Al4HfSc (F-43m); LAK; optical reflectivity at a wavelength of 589 nm: 63.05 %; real refractive index (589 nm): 4.427; imaginary part of the refractive index at 589 nm: 4.297; real refractive index (193 nm): 1.290; imaginary part of the refractive index at 193 nm: 2.608
Pu3Si2 (P4/mbm); HSE; atomic volume: 24.5 Å³/atom
ZnPd2Co (P4mm), +1.5% biaxial strain in the (001) plane, other dimensions held; GGA-PBEsol; electronic density of states near the Fermi level (within about 0.2 eV): 0.812 states/eV per atom; ⟨v_F⟩: 3.007 10⁵ m/s; near-E_F spin polarization: -52.81 %; largest atomic spin magnetic moment: 1.636 Bohr magnetons; magnetocrystalline anisotropy K per atom (K > 0 for an easy axis): 0.107 meV per atom; magneto-crystalline anisotropy energy (MAE) per volume (positive values favour an easy axis): 1.266 MJ/m³
WAu3 (Pmmn), -0.75% uniaxial strain along [010]; r²SCAN; d_max from W to its first coordination shell: 2.985 Å; mean transverse normal strain: 0.269 %